DFT results

Formula  Symmetry  Case  Theory  Mean density of states in a window of roughly ±0.2 eV centred on E_F [states/eV per atom]
VTiSi4  F222  (110) surface, 8.1 Å film  DFT-r2SCAN  0.583